crystal, system, method, remark, "barrier to permeation (highest point of the easiest path through the glass, relative to the free gas) [eV]", "barrier to diffusion (highest point of the easiest path through the glass, relative to the lowest site) [eV]"
vitreous SiO₂, "one Ar atom, closest guest–host pair Ar···O at 2.62 Å, in one cell's bottleneck, bounded by a ring of 8 Si plus 8 O and centred 2.03 Å from the nearest atom of the glass without the guest", rev-vdW-DF2 on r2SCAN+rVV10 geometries, not checked against measurements; a learned potential made the glass, 1.30, 1.54